amorphous InGaZnO4, Zn atom (bonded to 4 O at 1.93 to 2.18 Å), defect-free, quenched sample 1 / LAK on r²SCAN geometries (remark: such values missed their lab check; a learned potential made the glass) / QCC C_Q for Zn-67 23.8 MHz